Simulation summary

With r²SCAN-L, we obtain for FeTi2Ta (No. 40) (remark: doubtful: it includes the strain energy of another functional's geometry) an energy of mixing from Ta3Fe and Ti3Fe in the Pm-3n structure of -14.05 meV/atom.